Compound & System & Method & Remark & Core-level Cl 2p3/2 binding energy (from the vacuum level of the adsorbate-free surface, calibrated to one measured line) [eV] \\
\hline
α-cristobalite SiO$_{2}$(101) with 4.9 Q³ silanols/nm² & Cl atom (bonded to Al; accepting an H bond from O) of intact adsorbed AlCl, surface coverage 0.61 nm⁻² & PBEsol ΔSCF on r2SCAN+rVV10 geometries & its lab check passed, but had no case like this; at best metastable, as a reacted form is lower & 204.15 \\